First-principles data

| Compound | Symmetry | System | Functional | Remark | Result |
|---|---|---|---|---|---|
| Mn3Ni | No. 139 | - | GGA-PBEsol | doubtful | lowest optical phonon at the zone centre (negative if imaginary) 206.6 cm⁻¹ |
| (100) ClEuO3Ti surface | No. 12 | slab thickness = 9.3 Å | HSE | doubtful | calculated band gap 2.84 eV |
| (100) Rh8Ru surface | No. 139 | slab thickness = 8.0 Å | r²SCAN | - | density of states within about 0.2 eV of the Fermi level 1.332 states/eV per atom |
| Ca2YCu2 | P4/mbm | - | r²SCAN | - | density of states within about 0.4 eV of the Fermi level 0.688 states/eV per atom |
| MoPt4Si6V | No. 6 | neutral vanadium-on-platinum antisite defect (site 3 of 4), calculated in a cell of 24 atoms | r²SCAN | - | mean outward shift of the defect site's first shell of neighbours 0.019 Å; largest shift of a host atom 0.142 Å |
| KScSeTe | No. 160 | - | HSE | - | calculated widest gap near the Fermi level 1.698 eV; calculated gap between filled and empty levels 1.698 eV |
| Yb5Si3 | P63/mcm | (10-11) surface, 11.9 Å film | r²SCAN | doubtful | surface energy 1.01 J/m² |
| HfZrTi6Ge4 | Amm2 | - | GGA-PBEsol | doubtful: it relaxed to a cell whose proportions differ from the given one's by over 8% | volume 16.6 Å³ per atom |
| MnRh2Ti3 | No. 123 | - | r2SCAN+SOC | - | density of states within about 0.4 eV of the Fermi level 0.700 states/eV per atom |
| MnNi2O9Sr3 | No. 164 | - | r²SCAN | - | net magnetic moment 0.38 μB per atom |
| InPd4Pt2 | No. 12 | - | r2SCAN+SOC | doubtful: it includes the strain energy of another functional's geometry | formation energy -0.30 eV per atom |
| AgAsLi2S4 | No. 121 | - | r2SCAN+rVV10 | - | mean electron effective mass 0.60 electron masses |